| compound | space group | system | functional | average volume per atom [Å^3/atom] |
|---|---|---|---|---|
| NiCo5Pd2 | P3m1 | biaxial ε∥ = -1.5%, (0001) plane | MACE-MPA-0 (machine-learned potential) | 12.0 |